The (110) surface of HfSiO4 (F-43m) (5.9 Å film) was studied in HSE06, where its electron affinity equals 2.8 eV.